Computed values

1. MgCd3Se4 (P-43m), holes: HSE06 + SOC Seebeck coefficient at 600 K and a carrier concentration of 1e+18 cm⁻³ 631 μV/K, Seebeck coefficient at 600 K and a carrier concentration of 1e+19 cm⁻³ 434 μV/K, Seebeck coefficient at 600 K and a carrier concentration of 1e+20 cm⁻³ 244 μV/K, Seebeck coefficient at 600 K and a carrier concentration of 1e+21 cm⁻³ 101 μV/K
2. orthorhombic InLaSe$_{2}$ (Amm2), hole transport: HSE06 + SOC Seebeck coefficient at 600 K and a carrier concentration of 1e+18 cm⁻³ 131 μV/K, Seebeck coefficient at 600 K and a carrier concentration of 1e+19 cm⁻³ 260 μV/K, Seebeck coefficient at 600 K and a carrier concentration of 1e+20 cm⁻³ 122 μV/K
3. Ca2LaAgSe4 (P2/m), electrons: r2SCAN + SOC Seebeck coefficient at 600 K and a carrier concentration of 1e+18 cm⁻³ -576 μV/K, Seebeck coefficient at 600 K and a carrier concentration of 1e+19 cm⁻³ -379 μV/K, Seebeck coefficient at 600 K and a carrier concentration of 1e+20 cm⁻³ -188 μV/K, Seebeck coefficient at 600 K and a carrier concentration of 1e+21 cm⁻³ -37 μV/K
4. tetragonal PrSF (P4/nmm), hole transport: r2SCAN + SOC Seebeck coefficient at 600 K and a carrier concentration of 1e+18 cm⁻³ 661 μV/K, Seebeck coefficient at 600 K and a carrier concentration of 1e+19 cm⁻³ 464 μV/K, Seebeck coefficient at 600 K and a carrier concentration of 1e+20 cm⁻³ 276 μV/K, Seebeck coefficient at 600 K and a carrier concentration of 1e+21 cm⁻³ 130 μV/K
5. 2H-silver indium oxide, hole transport: r2SCAN + SOC (remark: The undoped crystal's own electrons and holes change the coefficient by 10 μV/K or more up to 10¹⁸ per cm³ at 600 K and up to 10¹⁹ at 900 K, and the second set's often at heavier doping and lower temperature too. Those values, of which some even have their sign reversed, hang on the gap, and on giving electrons and holes the same relaxation time. r2SCAN usually makes a gap too narrow. HSE06 gives these bands a gap of 1.64 eV) Seebeck coefficient at 600 K and a carrier concentration of 1e+18 cm⁻³ 690 μV/K, Seebeck coefficient at 600 K and a carrier concentration of 1e+19 cm⁻³ 629 μV/K, Seebeck coefficient at 600 K and a carrier concentration of 1e+20 cm⁻³ 432 μV/K, Seebeck coefficient at 600 K and a carrier concentration of 1e+21 cm⁻³ 231 μV/K
6. monoclinic niobium diphosphide (NbP$_{2}$) (C2/m), electrons in the conduction band: HSE06 + SOC Seebeck coefficient at 600 K and a carrier concentration of 1e+18 cm⁻³ 18 μV/K, Seebeck coefficient at 600 K and a carrier concentration of 1e+19 cm⁻³ 13 μV/K, Seebeck coefficient at 600 K and a carrier concentration of 1e+20 cm⁻³ -40 μV/K, Seebeck coefficient at 600 K and a carrier concentration of 1e+21 cm⁻³ -43 μV/K
7. In2TeSe4 (I4/m), holes: r2SCAN + SOC Seebeck coefficient at 600 K and a carrier concentration of 1e+18 cm⁻³ 797 μV/K, Seebeck coefficient at 600 K and a carrier concentration of 1e+19 cm⁻³ 599 μV/K, Seebeck coefficient at 600 K and a carrier concentration of 1e+20 cm⁻³ 400 μV/K, Seebeck coefficient at 600 K and a carrier concentration of 1e+21 cm⁻³ 202 μV/K
8. SnSe5 (C2/m), holes: r2SCAN + SOC (remark: The undoped crystal's own electrons and holes change the coefficient by 10 μV/K or more up to 10¹⁸ per cm³ at 600 K and up to 10¹⁹ at 900 K, and the second set's often at heavier doping and lower temperature too. Those values, of which some even have their sign reversed, hang on the gap, and on giving electrons and holes the same relaxation time. r2SCAN usually makes a gap too narrow. HSE06 gives these bands a gap of 0.76 eV) Seebeck coefficient at 600 K and a carrier concentration of 1e+18 cm⁻³ 292 μV/K, Seebeck coefficient at 600 K and a carrier concentration of 1e+19 cm⁻³ 455 μV/K, Seebeck coefficient at 600 K and a carrier concentration of 1e+20 cm⁻³ 270 μV/K, Seebeck coefficient at 600 K and a carrier concentration of 1e+21 cm⁻³ 110 μV/K
9. orthorhombic calcium indium sulfide (CaIn$_{2}$S$_{4}$) (Cccm), hole transport: HSE06 + SOC Seebeck coefficient at 600 K and a carrier concentration of 1e+18 cm⁻³ 673 μV/K, Seebeck coefficient at 600 K and a carrier concentration of 1e+19 cm⁻³ 475 μV/K, Seebeck coefficient at 600 K and a carrier concentration of 1e+20 cm⁻³ 281 μV/K, Seebeck coefficient at 600 K and a carrier concentration of 1e+21 cm⁻³ 111 μV/K
10. tetragonal Sc$_{2}$O$_{2}$Te (I4/mmm), electrons in the conduction band: r2SCAN + SOC (remark: The undoped crystal's own electrons and holes change the coefficient by 10 μV/K or more up to 10¹⁸ per cm³ at 300 K, up to 10²⁰ at 600 K and up to 10²⁰ at 900 K, and the second set's often at heavier doping and lower temperature too. Those values, of which some even have their sign reversed, hang on the gap, and on giving electrons and holes the same relaxation time. r2SCAN usually makes a gap too narrow. HSE06 gives these bands a gap of 0.55 eV) Seebeck coefficient at 600 K and a carrier concentration of 1e+18 cm⁻³ 253 μV/K, Seebeck coefficient at 600 K and a carrier concentration of 1e+19 cm⁻³ 99 μV/K, Seebeck coefficient at 600 K and a carrier concentration of 1e+20 cm⁻³ -259 μV/K, Seebeck coefficient at 600 K and a carrier concentration of 1e+21 cm⁻³ -95 μV/K
11. trigonal barium metaantimonate (BaSb$_{2}$O$_{6}$) (P$\bar{3}$1m), electrons in the conduction band: r2SCAN + SOC Seebeck coefficient at 600 K and a carrier concentration of 1e+18 cm⁻³ -481 μV/K, Seebeck coefficient at 600 K and a carrier concentration of 1e+19 cm⁻³ -286 μV/K, Seebeck coefficient at 600 K and a carrier concentration of 1e+20 cm⁻³ -116 μV/K
12. hexagonal SnCuLa (P6$_{3}$/mmc), electrons in the conduction band: HSE06 + SOC Seebeck coefficient at 600 K and a carrier concentration of 1e+18 cm⁻³ -19 μV/K, Seebeck coefficient at 600 K and a carrier concentration of 1e+19 cm⁻³ -19 μV/K, Seebeck coefficient at 600 K and a carrier concentration of 1e+20 cm⁻³ -19 μV/K, Seebeck coefficient at 600 K and a carrier concentration of 1e+21 cm⁻³ -20 μV/K
13. orthorhombic Al$_{2}$SrSiO$_{3}$N$_{2}$ (P2$_{1}$2$_{1}$2$_{1}$), electrons in the conduction band: HSE06 + SOC Seebeck coefficient at 600 K and a carrier concentration of 1e+18 cm⁻³ -463 μV/K, Seebeck coefficient at 600 K and a carrier concentration of 1e+19 cm⁻³ -268 μV/K, Seebeck coefficient at 600 K and a carrier concentration of 1e+20 cm⁻³ -103 μV/K
14. epsilon-HfH2 (I4/mmm), holes: r2SCAN + SOC (remark: The undoped crystal's own electrons and holes change the coefficient by 10 μV/K or more up to 10²¹ per cm³ at 300 K, up to 10²¹ at 600 K and up to 10²¹ at 900 K, and the second set's often at heavier doping and lower temperature too. Those values, of which some even have their sign reversed, hang on the overlap, and on giving electrons and holes the same relaxation time. r2SCAN can close a real gap. HSE06 gives these bands no gap) Seebeck coefficient at 600 K and a carrier concentration of 1e+18 cm⁻³ -10 μV/K, Seebeck coefficient at 600 K and a carrier concentration of 1e+19 cm⁻³ -10 μV/K, Seebeck coefficient at 600 K and a carrier concentration of 1e+20 cm⁻³ -10 μV/K, Seebeck coefficient at 600 K and a carrier concentration of 1e+21 cm⁻³ -8 μV/K
15. orthorhombic La$_{4}$O$_{4}$Se$_{2}$S (Amm2), electrons in the conduction band: r2SCAN + SOC Seebeck coefficient at 600 K and a carrier concentration of 1e+18 cm⁻³ -599 μV/K, Seebeck coefficient at 600 K and a carrier concentration of 1e+19 cm⁻³ -403 μV/K, Seebeck coefficient at 600 K and a carrier concentration of 1e+20 cm⁻³ -219 μV/K, Seebeck coefficient at 600 K and a carrier concentration of 1e+21 cm⁻³ -76 μV/K
16. erniggliite (SnTl$_{2}$As$_{2}$S$_{6}$), electrons in the conduction band: HSE06 + SOC Seebeck coefficient at 600 K and a carrier concentration of 1e+18 cm⁻³ -456 μV/K, Seebeck coefficient at 600 K and a carrier concentration of 1e+19 cm⁻³ -263 μV/K, Seebeck coefficient at 600 K and a carrier concentration of 1e+20 cm⁻³ -106 μV/K
17. monoclinic TiSrBaS$_{4}$ (P2$_{1}$/m), electrons in the conduction band: r2SCAN + SOC Seebeck coefficient at 600 K and a carrier concentration of 1e+18 cm⁻³ -670 μV/K, Seebeck coefficient at 600 K and a carrier concentration of 1e+19 cm⁻³ -472 μV/K, Seebeck coefficient at 600 K and a carrier concentration of 1e+20 cm⁻³ -274 μV/K, Seebeck coefficient at 600 K and a carrier concentration of 1e+21 cm⁻³ -90 μV/K
18. monoclinic Pt$_{2}$BaP$_{3}$ (P2$_{1}$/c), electrons in the conduction band: HSE06 + SOC Seebeck coefficient at 600 K and a carrier concentration of 1e+18 cm⁻³ -173 μV/K, Seebeck coefficient at 600 K and a carrier concentration of 1e+19 cm⁻³ -431 μV/K, Seebeck coefficient at 600 K and a carrier concentration of 1e+20 cm⁻³ -255 μV/K, Seebeck coefficient at 600 K and a carrier concentration of 1e+21 cm⁻³ -88 μV/K
19. orthorhombic Ta$_{3}$S$_{2}$ (Aem2), hole transport: r2SCAN + SOC (remark: The undoped crystal's own electrons and holes change the coefficient by 10 μV/K or more up to 10²⁰ per cm³ at 300 K, up to 10²⁰ at 600 K and up to 10²¹ at 900 K, and the second set's often at heavier doping and lower temperature too. Those values hang on the overlap, and on giving electrons and holes the same relaxation time. r2SCAN can close a real gap. HSE06 gives these bands no gap) Seebeck coefficient at 600 K and a carrier concentration of 1e+18 cm⁻³ 8 μV/K, Seebeck coefficient at 600 K and a carrier concentration of 1e+19 cm⁻³ 10 μV/K, Seebeck coefficient at 600 K and a carrier concentration of 1e+20 cm⁻³ 36 μV/K, Seebeck coefficient at 600 K and a carrier concentration of 1e+21 cm⁻³ 62 μV/K
20. NaCl-type gallium mononitride, electrons in the conduction band: r2SCAN + SOC (remark: The undoped crystal's own electrons and holes change the coefficient by 10 μV/K or more up to 10¹⁸ per cm³ at 900 K, and the second set's often at heavier doping and lower temperature too. Those values hang on the gap, and on giving electrons and holes the same relaxation time. r2SCAN usually makes a gap too narrow. HSE06 gives these bands a gap of 1.90 eV) Seebeck coefficient at 600 K and a carrier concentration of 1e+18 cm⁻³ -503 μV/K, Seebeck coefficient at 600 K and a carrier concentration of 1e+19 cm⁻³ -308 μV/K, Seebeck coefficient at 600 K and a carrier concentration of 1e+20 cm⁻³ -131 μV/K
21. hexagonal LiAsF$_{6}$·3H$_{2}$O (P6$_{3}$mc), electrons in the conduction band: HSE06 + SOC Seebeck coefficient at 600 K and a carrier concentration of 1e+18 cm⁻³ -573 μV/K, Seebeck coefficient at 600 K and a carrier concentration of 1e+19 cm⁻³ -376 μV/K, Seebeck coefficient at 600 K and a carrier concentration of 1e+20 cm⁻³ -188 μV/K, Seebeck coefficient at 600 K and a carrier concentration of 1e+21 cm⁻³ -51 μV/K
22. β-AgVO3 (Cm), holes: r2SCAN + SOC (remark: The holes are so heavy that they may hop rather than move in bands, which the calculation assumes) Seebeck coefficient at 600 K and a carrier concentration of 1e+18 cm⁻³ 795 μV/K, Seebeck coefficient at 600 K and a carrier concentration of 1e+19 cm⁻³ 597 μV/K, Seebeck coefficient at 600 K and a carrier concentration of 1e+20 cm⁻³ 398 μV/K, Seebeck coefficient at 600 K and a carrier concentration of 1e+21 cm⁻³ 196 μV/K
23. tetragonal Ga$_{4}$GeSb$_{2}$Te (I$\bar{4}$2m), electrons in the conduction band: r2SCAN + SOC (remark: The undoped crystal's own electrons and holes change the coefficient by 10 μV/K or more up to 10¹⁸ per cm³ at 600 K and up to 10¹⁹ at 900 K, and the second set's often at heavier doping and lower temperature too. Those values hang on the gap, and on giving electrons and holes the same relaxation time. r2SCAN usually makes a gap too narrow. HSE06 gives these bands a gap of 0.74 eV) Seebeck coefficient at 600 K and a carrier concentration of 1e+18 cm⁻³ -384 μV/K, Seebeck coefficient at 600 K and a carrier concentration of 1e+19 cm⁻³ -238 μV/K, Seebeck coefficient at 600 K and a carrier concentration of 1e+20 cm⁻³ -108 μV/K
24. huntite-type holmium aluminium borate, electrons in the conduction band: r2SCAN + SOC Seebeck coefficient at 600 K and a carrier concentration of 1e+18 cm⁻³ -761 μV/K, Seebeck coefficient at 600 K and a carrier concentration of 1e+19 cm⁻³ -562 μV/K, Seebeck coefficient at 600 K and a carrier concentration of 1e+20 cm⁻³ -364 μV/K, Seebeck coefficient at 600 K and a carrier concentration of 1e+21 cm⁻³ -165 μV/K
25. monoclinic ZnH$_{2}$Se$_{2}$O$_{8}$ (P2$_{1}$/c), electrons in the conduction band: HSE06 + SOC Seebeck coefficient at 600 K and a carrier concentration of 1e+18 cm⁻³ -500 μV/K, Seebeck coefficient at 600 K and a carrier concentration of 1e+19 cm⁻³ -304 μV/K, Seebeck coefficient at 600 K and a carrier concentration of 1e+20 cm⁻³ -128 μV/K
26. full-Heusler AuBa$_{2}$Sb, electrons in the conduction band: r2SCAN + SOC (remark: The undoped crystal's own electrons and holes change the coefficient by 10 μV/K or more up to 10¹⁹ per cm³ at 900 K, and the second set's often at heavier doping and lower temperature too. Those values hang on the gap, and on giving electrons and holes the same relaxation time. r2SCAN usually makes a gap too narrow. HSE06 gives these bands a gap of 0.90 eV) Seebeck coefficient at 600 K and a carrier concentration of 1e+18 cm⁻³ -591 μV/K, Seebeck coefficient at 600 K and a carrier concentration of 1e+19 cm⁻³ -395 μV/K, Seebeck coefficient at 600 K and a carrier concentration of 1e+20 cm⁻³ -210 μV/K, Seebeck coefficient at 600 K and a carrier concentration of 1e+21 cm⁻³ -77 μV/K
27. monoclinic PtLa$_{2}$CaO$_{6}$ (P2$_{1}$/c), hole transport: r2SCAN + SOC (remark: The holes are so heavy that they may hop rather than move in bands, which the calculation assumes) Seebeck coefficient at 600 K and a carrier concentration of 1e+18 cm⁻³ 796 μV/K, Seebeck coefficient at 600 K and a carrier concentration of 1e+19 cm⁻³ 598 μV/K, Seebeck coefficient at 600 K and a carrier concentration of 1e+20 cm⁻³ 400 μV/K, Seebeck coefficient at 600 K and a carrier concentration of 1e+21 cm⁻³ 204 μV/K
28. orthorhombic dicopper sulfate (Cu$_{2}$SO$_{4}$) (Fddd), electrons in the conduction band: r2SCAN + SOC Seebeck coefficient at 600 K and a carrier concentration of 1e+18 cm⁻³ -573 μV/K, Seebeck coefficient at 600 K and a carrier concentration of 1e+19 cm⁻³ -376 μV/K, Seebeck coefficient at 600 K and a carrier concentration of 1e+20 cm⁻³ -188 μV/K, Seebeck coefficient at 600 K and a carrier concentration of 1e+21 cm⁻³ -55 μV/K
29. tetragonal barium dicarbide, electrons in the conduction band: r2SCAN + SOC Seebeck coefficient at 600 K and a carrier concentration of 1e+18 cm⁻³ -574 μV/K, Seebeck coefficient at 600 K and a carrier concentration of 1e+19 cm⁻³ -376 μV/K, Seebeck coefficient at 600 K and a carrier concentration of 1e+20 cm⁻³ -188 μV/K, Seebeck coefficient at 600 K and a carrier concentration of 1e+21 cm⁻³ -56 μV/K
30. orthorhombic ordered Sr$_{0.5}$Ca$_{1.5}$Si (Pmc2$_{1}$), electrons in the conduction band: HSE06 + SOC Seebeck coefficient at 600 K and a carrier concentration of 1e+18 cm⁻³ -467 μV/K, Seebeck coefficient at 600 K and a carrier concentration of 1e+19 cm⁻³ -276 μV/K, Seebeck coefficient at 600 K and a carrier concentration of 1e+20 cm⁻³ -134 μV/K, Seebeck coefficient at 600 K and a carrier concentration of 1e+21 cm⁻³ -76 μV/K
31. monoclinic InAg$_{5}$F$_{8}$ (C2/m), hole transport: HSE06 + SOC (remark: The holes are so heavy that they may hop rather than move in bands, which the calculation assumes) Seebeck coefficient at 600 K and a carrier concentration of 1e+18 cm⁻³ 813 μV/K, Seebeck coefficient at 600 K and a carrier concentration of 1e+19 cm⁻³ 615 μV/K, Seebeck coefficient at 600 K and a carrier concentration of 1e+20 cm⁻³ 417 μV/K, Seebeck coefficient at 600 K and a carrier concentration of 1e+21 cm⁻³ 222 μV/K
32. Cs2Mg(H2P2O7)2·2H2O (P-1), holes: HSE06 + SOC (remark: The holes are so heavy that they may hop rather than move in bands, which the calculation assumes) Seebeck coefficient at 600 K and a carrier concentration of 1e+18 cm⁻³ 814 μV/K, Seebeck coefficient at 600 K and a carrier concentration of 1e+19 cm⁻³ 616 μV/K, Seebeck coefficient at 600 K and a carrier concentration of 1e+20 cm⁻³ 417 μV/K, Seebeck coefficient at 600 K and a carrier concentration of 1e+21 cm⁻³ 216 μV/K